{"formula": "Er2SrO4", "sg": "Pnma", "xc": "HSE06", "remark": "4f levels left out", "computed band gap [eV]": 5.3}
{"formula": "Sn3BaO4", "sg": "P-62c", "xc": "DD-r2SCANH with spin-orbit coupling", "computed band gap [eV]": 3.1}
{"formula": "Na2HgF6", "sg": "Pnnm", "xc": "HSE06", "computed band gap [eV]": 2.6}
{"formula": "ordered Hf0.8Zr0.2N", "sg": "I4/m", "xc": "PBEsol", "computed band gap [eV]": 0.0}
{"formula": "Ti2AlO5", "sg": "Cmc21", "xc": "r2SCANh", "computed band gap [eV]": 1.1}
{"formula": "Ru2Ge3", "sg": "Pbcn", "xc": "HSE06", "computed band gap [eV]": 0.9, "measured": "band gap 0.52 eV (orthorhombic, resistivity vs temperature)"}
{"formula": "Sc4Ge3", "sg": "I-43d", "xc": "r²SCAN", "computed band gap [eV]": 0.0}
{"formula": "Y2TeSe2", "sg": "Immm", "xc": "HSE06", "computed band gap [eV]": 2.2}
{"formula": "Sc2GeTe4", "sg": "C2/m", "xc": "r²SCAN", "computed band gap [eV]": 0.5}
{"formula": "SnK2Te2", "sg": "Cmc21", "xc": "HSE06", "computed band gap [eV]": 1.7}
{"formula": "Cu2TiSe3", "sg": "C2/m", "xc": "r²SCAN", "computed band gap [eV]": 0.3}
{"formula": "ordered In0.5Al0.5N", "sg": "Pna21", "xc": "HSE06", "computed band gap [eV]": 2.8, "measured": "In0.5Al0.5N (alloy, wurtzite, P63mc): optical gap 2.56 eV (film, sputtered on sapphire, degenerate n-type 10^20-10^21 cm-3, Burstein-Moss shifted)"}
{"formula": "CdCuAgSiTe4", "sg": "I-4", "xc": "HSE06", "computed band gap [eV]": 1.1}
{"formula": "CdSeO3", "sg": "Pnma", "xc": "HSE06", "computed band gap [eV]": 4.8}
{"formula": "Na4CuO3", "sg": "Cc", "xc": "r2SCANh", "computed band gap [eV]": 2.3}
{"formula": "Ruddlesden-Popper ZrBa2S4", "xc": "DD-r2SCANH with spin-orbit coupling", "computed band gap [eV]": 1.8}
{"formula": "kesterite ZnAg2GeS4", "sg": "I-4", "xc": "HSEsol", "computed band gap [eV]": 2.1, "measured": "ZnAg2GeS4 (phase not stated): band gap 2.5 eV (powder)"}
{"formula": "GaMgAgTe3", "sg": "Cc", "xc": "HSE06", "computed band gap [eV]": 1.6}
{"formula": "Li2Si2O5", "sg": "Ccc2", "xc": "HSE06", "computed band gap [eV]": 7.1}
{"formula": "Cu2Te", "sg": "P-3m1", "xc": "HSE06", "computed band gap [eV]": 0.5, "measured": "Cu2Te (phase not stated): optical gap 1.08 eV"}
{"formula": "SnIn2ZnO6", "sg": "Ibca", "xc": "HSE06", "computed band gap [eV]": 2.6}
{"formula": "Hf3ZrO8", "sg": "P1", "xc": "HSE06", "computed band gap [eV]": 5.8}
{"formula": "K2SiAs2", "sg": "Ibam", "xc": "DD-r2SCANH with spin-orbit coupling", "computed band gap [eV]": 2.2}
{"formula": "ZrSi2-type TiGe2", "xc": "r²SCAN", "computed band gap [eV]": 0.0, "measured": "TiGe2 (Fddd): band gap 0 eV (metallic, no gap)"}